Calculated properties

We ran PBEsol on the band of the Si-C stretch of CH2 bonded to C and Si (mixed with the symmetric Si-O stretch of O bonded to two Si; skeletal bend at Si bonded to C, two Cl and O; one mode per cell) at the reacting site after the step O-H* + Si(nPr)Cl3 → O-Si(nPr)Cl2* + HCl on hydroxylated α-cristobalite SiO₂(101) (single silanols, 4.9 OH/nm²) (1.6 nm² cell) (remark: not checked against measurements; the product may have lower forms) and found that its per-cell infrared absorption intensity for light polarized normal to the surface is 0.0 km/mol.